Trimethylaluminium adsorbed on bare W(110) surface (1.13 nm² cell) was studied in optB88-vdW//r²SCAN+rVV10 (remark: not checked against measurements), where its energy of molecular adsorption, with negative values meaning bound equals -1.70 eV.